At the DFT-PBEsol level, a single vacancy (VAl) in cubic aluminium in Fm3̄m, No. 225 (remark: the same calculation in r2SCAN missed its lab check on diffusion in compounds, but not in pure metals) shows a defect formation energy of 0.77 eV. At the r2SCAN molecular dynamics level, the recoil ejection of H from the surface of amorphous SiO₂ with 1.4 free OH groups per nm² (PKA: outermost H with 1 H–O bond to the surface, E_PKA = 7.391 eV, direction: outward normal, cell: 1.45 nm², temperature: 0 K, one trajectory) (remark: a learned potential made the glass) shows a largest force drawing H back toward the surface of 5.24 eV/Å, an upward displacement of the H atom at maximum force of 1.06 Å, an exit angle relative to the surface normal as the hydrogen breaks free of 66 °, a lateral kinetic energy of the H atom as it clears the surface of 1.50 eV, a substrate kinetic energy as the hydrogen atom escapes from the surface of 0.14 eV and a largest slab-atom displacement at the moment the ejected H comes clear of 0.20 Å. According to DFT-HSE06, As at the Ce position (AsCe) in ceria (ceric oxide) (remark: this method missed its lab check on levels) has a PL band width W(300 K) for hole capture by the 0 state of 0.60 eV. According to ωB97X-D3(BJ), gaseous Ti(SiH3)Cl3⁻ (doublet, anion of: trichloro(silyl)titanium) has a ∠(Cl–Ti–Si)_max of 105 °. According to PBEsol on rescaled r2SCAN geometries, B trapped at a vacancy of Si in RhSi in Pnma (B next to 6 Rh and 2 Si, including the vacancy's formation, B taken from α-rhombohedral B, removed Si referred to the pure element) (remark: not checked against measurements) has a solution energy E_sol excluding zero-point energy of 2.04 eV. At the r2SCAN+rVV10 level, the reaction Zr* + 4 F* + 3 Al(CH3)3(g) → Zr vacancy + ZrF(CH3)3(g) + 3 AlF(CH3)2(g) at a top Zr atom (originally bonded to 6 F) on ZrF₄(100) in the β phase (periodic surface cell, 1.54 nm² in area) (remark: this method missed its lab check on which materials etch) shows an overall reaction energy per removed atom of 4.37 eV. According to harmonic transition-state theory on r2SCAN+rVV10//rev-vdW-DF2, the reaction Al(C2H5)2* + CoCl2* → Al(C2H5)2Cl* + CoCl* on Al/Co-terminated CoAl(110) (remark: the same calculation in rev-vdW-DF2 missed its lab check on barriers; the energy of spin polarization is rev-vdW-DF2's; the program warned about an electronic state; the saddle has no imaginary mode on a rigid slab; close to its periodic image, so may depend on the cell's size; may be too high, as its change with spin is borrowed; the saddle is only one stage's, and another may be higher; the barrier may be too low, as DFT didn't follow the whole path; DFT didn't follow the whole path; the slab's lower magnetic state isn't used) has a log₁₀(k_−1/s⁻¹), reverse step, per site with θ = 1 for each reacting adsorbate, T = 300 °C of 5.1. According to DFT-HSE06, V_O near the a-Al₂O₃/a-In₃GaZn₂O₈ interface (3.2 Å deep in the a-Al₂O₃ layer measured from interface 2, bonded to 3 Al) (remark: one site in one model) has a net spin moment, q = +1 of 1 μB, a shortest Al–Al internuclear distance across the vacancy with defect charge q = +1 of 3.08 Å and a maximum on-site spin moment from Hirshfeld partitioning, on Al, charge state +1 of 0.41 μB. According to harmonic transition-state theory on RPBE//rev-vdW-DF2, the reaction Ti(CH3NCH2)(N(CH3)2)Cl2* → Ti(N(CH3)2)Cl2* + CH3NCH2* on Al-terminated Al3Ti(110) has a log10(k1/s⁻¹), forward step, T = 200 °C of 10.6, a log10(k1/s⁻¹), forward step, T = 300 °C of 11.1, a log10(k1/s⁻¹), forward step, T = 400 °C of 11.5 and a log₁₀(k_−1/s⁻¹), reverse step, per site with θ = 1 for each reacting adsorbate, T = 300 °C of 10.6. At the DFT-HSE06 level, interstitial O in amorphous In-Ga oxide (In:Ga = 1:2) (at a site where it rests at charge 0 as a peroxide ion, with O bonded to Ga at 1.95 Å, In at 2.36 Å, and O bonded to Ga at 1.91 Å, In at 2.17 Å) (remark: a learned potential made the glass; not checked against measurements, and a related check on crystals missed; a single hole may be bound too weakly; one site in one model; includes a lasting rearrangement of the glass) shows an effective U of the defect of -0.32 eV. According to ωB97M-V//ωB97X-D3(BJ), the gas-phase dissociative ionization e⁻ + CdCl2 → CdCl⁺ + Cl + 2 e⁻ (remark: not checked against measurements) has an Eth (thermochemical, 0 K) of 12.50 eV. According to r2SCAN + Boltzmann transport with electron-phonon scattering, orthorhombic elemental gallium in Cmcm, No. 63 (axes a < c < b) (remark: this method missed its lab check on Hall coefficients for a constant mean free path; the lattice has imaginary phonons at 295 K in one or more functionals) has an ordinary RH (B ∥ a, B → 0, 295 K) of -0.179 ×10⁻¹⁰ m³/C, an ordinary low-field Hall coefficient RH for B ∥ b at 295 K (negative for electrons) of -0.028 ×10⁻¹⁰ m³/C, an initial slope dρ_H/dB of the ordinary Hall resistivity at 295 K for B ∥ c (negative if electron-like) of -0.130 ×10⁻¹⁰ m³/C, an ordinary RH at 295 K (low-field limit, directional average, negative if electron-like) of -0.112 ×10⁻¹⁰ m³/C and a 295 K Hall mobility calculated from directional means (phonon scattering only) of 1.2 cm2/V·s. At the DFT (LDA) level, wurtzite AlN with Y on 16.7% of the cation sites ((0001) film at 0% biaxial strain, one quasi-random Al40Y8N48 cell) (remark: the same calculation in HSE06 missed its lab check) shows a calculated energy gap (counting any defect levels) of 3.41 eV. According to DFT-PBEsol, rutile TiO2 with 1 Ge for Ti in 8 formula units ((110) film clamped to the lattice of IrO2, space group Cm, the ideal rutile cell's axes a ≤ b) (remark: the same calculation in r2SCAN+rVV10 missed its lab check; for one orientation of the dopants; the cell is polar, so this may be a frozen ferroelectric's response; r2SCAN+rVV10 missed a lab check of how strain shifts anatase's soft mode; undoped rutile TiO2 comes out much too soft) has a soft-mode frequency ωs in the a direction of 113 cm⁻¹, a soft-mode wavenumber along b of 113 cm⁻¹, a soft-mode frequency ωs in the c direction of 65 cm⁻¹, a relative weight of the soft mode in the phonon part of the permittivity (E ∥ a) of 0.13, a soft-mode dielectric strength normalised to the sum over all polar phonons (E ∥ b) of 0.13 and a soft-mode dielectric strength normalised to the sum over all polar phonons (E ∥ c) of 0.56. According to ωB97X-D3(BJ), the product complex of the gas-phase abstraction TiF4 + H → TiF3 + HF (doublet) has an entropy change from the isolated reactants at 298 K and 1 bar of -68.8 J/(mol K), an additional inter-reactant F–H bond distance of 1.37 Å, a MBO(F–H) for the additional bond between reactants 1 and 2 of 0.25, a sum of Hirshfeld charges on the atoms of the first reactant of -0.18 e and a sum of atomic spin populations over the first reactant of 0.99. According to r2SCAN+rVV10, isolated Ru atom on free-standing monolayer 1H-MoS₂ with one ring bounded by three vacant S columns (adatom at its binding site) (remark: this method missed its lab check) has a distance of the atom from the monolayer mid-plane of 1.41 Å. At the r2SCAN+rVV10 level, the reaction Si-OH + NH3 → Si-NH2 + H2O of one molecule with one Si-OH bond in amorphous SiO2 with one OH group to six Si (modelled as Si36O75H6) (at one 1.61 Å bond picked as typical, with the attacked Si bonded to 4 O, and the leaving O to 1 H and 1 Si at an angle of 119° to the bond) (remark: barely checked against measurements; the glass is a bond-switching model; probably about 0.2 eV too low, to judge by coupled cluster on molecules) shows an ETS (vs. free gas + empty glass) of 1.26 eV and an energy barrier relative to the most stable pre-reaction complex at the bond of 1.71 eV. According to r2SCAN-D4//ωB97X-D3(BJ), the reactant complex of the gas-phase reaction HfCl4 + SiH3OSiOSiH3 → Hf(SiCl(OSiH3)2)Cl3 (singlet; second reactant: a molecular model of a twofold Si, which is a silylene; surface modeled: silica) (remark: not checked against measurements) has a relative enthalpy at 298 K (vs. separated reactants) of -64.2 kJ mol⁻¹. At the scalar-relativistic r2SCAN level, an isolated pair of neutral Ge and Ag atoms (lowest electronic state found, classical scattering by the repulsive part of the potential, Ge striking Ag at rest, by laboratory energy) (remark: not checked against measurements) shows a nuclear stopping cross section at 167 eV of 354 eV Å², a nuclear stopping cross section at 502 eV of 692 eV Å², a nuclear stopping cross section at 1673 eV of 1260 eV Å² and a nuclear stopping cross section at 5020 eV of 2000 eV Å². At the RPBE level, the C54 TiSi2(001) / 2.6 O atoms per nm² / bcc Mo(110) junction (listed from the bottom up, matched at 4:11 surface cells, strained by up to 2%, each crystal's close-packed rows turned from the last one's by 13°, with a the shortest axis and c the longest) (remark: the same calculation in r2SCAN missed its lab check; an idealized interface) shows a work of separation at the weakest cut of 1.71 J/m^2. At the PBEsol ΔSCF on r2SCAN+rVV10 geometries level, a surface Ru atom (bonded to 6 Al and 4 Ru, and to N of the adsorbate; 0.2 Å above the adsorbate-free surface's top heavy atom) beside intact adsorbed tBuNH2 on bare, unpassivated (110) RuAl (coverage = 1.00/nm2) (remark: its lab check passed, but had no case like this) shows a Ru 3d5/2 binding energy shift relative to the substrate peak of 0.19 eV. At the harmonic transition-state theory on optB88-vdW//rev-vdW-DF2 level, the reaction Ti(CH3CH(CH3)O)3(NH)* → Ti(CH3CH(CH3)O)2(NH)* + CH3CH(CH3)O* on N/Ti-terminated TiN(100) (remark: the same calculation in rev-vdW-DF2 missed its lab check on barriers) shows a log10(k1/s⁻¹), forward step, T = 200 °C of -1.2, a log10(k1/s⁻¹), forward step, T = 300 °C of 1.2, a log10(k1/s⁻¹), forward step, T = 400 °C of 3.0 and a log₁₀(k_−1/s⁻¹), reverse step, per site with θ = 1 for each reacting adsorbate, T = 300 °C of 8.2. According to DFT-r2SCAN, an O atom (bonded to 1 In and 2 Ga; to 2 In and 1 Ga without the defect; 1.84 Å from the defect) at an O vacancy holding one H (charge -1; as H on metal; the missing O was bonded to 1 In, 1 Ga and 1 Zn; nearest metals In at 2.0 Å, Zn at 2.1 Å, Ga at 2.6 Å, Ga at 3.2 Å and Zn at 3.5 Å) in amorphous indium gallium zinc oxide with an atomic ratio of In:Ga:Zn = 1:2:1 (remark: such values missed their lab check; a learned potential made the glass; metals trap two of the electrons, and in HSE06 such forms are almost never as stable as charge +1; includes a lasting rearrangement of the glass) has a ¹⁷O quadrupole coupling C_Q (eQV_zz/h) of 3.03 MHz and a quadrupole asymmetry parameter η of 0.50. At the r2SCAN+rVV10 level, wurtzite AlN with silicon substituted on 18.8% of cation sites and a compensating cation-vacancy concentration of 6.25% of cation sites (fully relaxed, single Al₃₆Si₉N₄₈ SQS) shows a static dielectric constant perpendicular to c at fixed strain of 7.95 and a static dielectric tensor component ε33 at fixed strain of 9.74. At the r2SCAN+rVV10 level, the reaction PH3(g) → PH2* + H* (dissociative adsorption) at two neighbouring rebonded atoms at a step's foot (bare Ge and bare Ge) on otherwise H-terminated Si(001)-(2×1) with rebonded SB steps (slab model with a 4.73 nm² lateral cell) (remark: this method missed its lab check on barriers) shows a forward reaction barrier from the adsorbed state of 0.21 eV, a transition state energy with respect to the isolated reactants of -0.73 eV and a reverse reaction barrier of 1.26 eV. According to r2SCAN+rVV10, Y–Sc co-doped polar o-phase ZrO₂ (Pca2_1) with Y on 3.12% and Sc on 3.12% of cation sites, compensated by vacancies on 1.56% of O sites (no applied stress, one quasirandom Zr₃₀YScO₆₃ supercell, single-domain homogeneous reversal, Pbcm-mediated, O crossing from one side of the cation planes to the other) (remark: this method missed its lab check; real films switch at far lower fields) has a forward-switching intrinsic Ec, from the steepest gradient of the energy–polarization path of 14.9 MV/cm and an Ec,int from the path's maximum slope, backward direction of 14.2 MV/cm. According to r2SCAN on HSE06 geometries, a complex of B at the C position and F at the C position (BC–FC) in 4H-carborundum (4H polytype, charge +1, spin 1/2, on the quasi-cubic site of C and the quasi-cubic site of C, about C1 symmetry, nucleus: Si with 3 C at 1.84 to 1.86 Å, with the most spin) (remark: this charge is never the stable one) has an atomic spin population (Voronoi partitioning) of 0.331 electrons. At the a collision-limit estimate on r2SCAN-D4//PBE0-D3(BJ) with Lindemann falloff level, the gas-phase reaction Al(dmap)I2 → Al(CH3NCH2CH(CH3)O)I2 + CH3 (dmap: 1-dimethylamino-2-propoxide) (remark: not checked against measurements) shows an upper-limit log10 k (k in s⁻¹) at 300 °C with 100 Pa of N₂ as bath gas of -5.4. At the ωB97X-D3(BJ) level, the gas-phase protolysis HfI4 + CH3OH → Hf(CH3O)I3 + HI shows an entropy of activation at 298 K and 1 bar (singlet pathway, from separated reactants) of -146.7 J/(mol K) and a ΔZPE‡ (singlet, relative to separated reactants) of -12.8 kJ mol⁻¹. According to DFT-r2SCAN, one H atom captured by the W monovacancy in hexagonal tungsten monocarbide in P6̄m2, No. 187 (H in 1-fold C coordination) (remark: rough, from a coarse k-mesh) has a defect relaxation volume of -1.1 Å^3. At the ωB97M-V/SMD//B3LYP-D4 with no outer waters level, aqueous-phase [Fe(C₂H₅NO₂)(OH)(H₂O)₄]2+ (octahedral, sextet, ligand bound by 1 carboxyl O, protonated at amine N; ligand, in any protonation state: glycinate) shows a Wiberg bond order of the Fe–O(carboxyl) bond of 0.29, a Fe–OH Wiberg bond index of 0.68, a WBI_min(Fe–OH2) of 0.15 and a largest Wiberg index between iron and any aqua ligand of 0.24. At the unimolecular rate theory on PBE0-D3(BJ) level, gaseous CH2CHCHO (partial pressure 10 Pa in 100 Pa of N₂) (remark: the same calculation in ωB97M-V missed its lab check on main-group rates; faster routes may be missing) shows a common logarithm of the upper bound to the total one-step unimolecular thermal decomposition rate in s⁻¹ at 100 °C of -32.0, a common logarithm of the upper bound to the total one-step unimolecular thermal decomposition rate in s⁻¹ at 200 °C of -21.6, a common logarithm of the upper bound to the total one-step unimolecular thermal decomposition rate in s⁻¹ at 300 °C of -14.9, a common logarithm of the upper bound to the total one-step unimolecular thermal decomposition rate in s⁻¹ at 400 °C of -10.2 and a temperature where the upper bound to the summed rate of one-step unimolecular decomposition pathways equals 0.01 s⁻¹ of 725 °C.